Compound  System  Theory  Wiberg bond order from Hg to the ligand's ring N
[Hg(C3H4N2)2(H2O)2]²⁺(aq)  distorted seesaw, singlet, ligand bound by 2 ring N, protonated at ring N ×2; ligand, in any protonation state: pyrazole  ωB97M-V/SMD//B3LYP-D4 with no outer waters  0.39